Computed values

With optB86b-vdW, we obtain for K2CaI2Br2 (space group Cm, No. 8) (remark: doubtful: it includes the strain energy of another functional's geometry) an excess enthalpy over a mechanical mixture of C2/m K2CaBr4 and C2/m K2CaI4 of 4.080 meV/atom.